Computed values

crystal, theory, net change in energy since the start [eV]
"Si: the Si(001) surface with 1 Ge, 4 O and 1 H added, and 1 Si removed, structure b8ce52", r2SCAN, -5.68